DFT results

Formula & Case & Method & Remark & ⁷¹Ga quadrupole coupling constant (C_Q) [MHz] \\
\hline
amorphous InGaZnO₄ & Ga atom (bonded to 5 O; 2.60 Å from the defect) at interstitial H (charge -1; as a hydroxyl; nearest metals Ga at 2.4 Å, Ga at 2.6 Å, Zn at 2.9 Å, In at 2.9 Å and Zn at 3.0 Å) & HSE06 on r²SCAN geometries & such values missed their lab check; a learned potential made the glass; it may ionize in a larger cell; metals trap two of the electrons, and in HSE06 such forms are almost never as stable as charge +1; includes a lasting rearrangement of the glass & -20.3 \\